DFT results

Measurements on Mg0.5Zn0.5O (alloy) find a band gap of 4.5 eV (film, metastable solid solution). Within GW (G₀W₀@PBE), MgZnO2 (P4/mmm, No. 123) (+1% strain applied along the [100] axis) is found to have a calculated band gap of 3.56 eV.
HfPd2Te4Se2 (P3m1) (+1.6% biaxial strain in the (0001) plane) was studied in PBE+D3(BJ), where its calculated band gap equals 0.00 eV.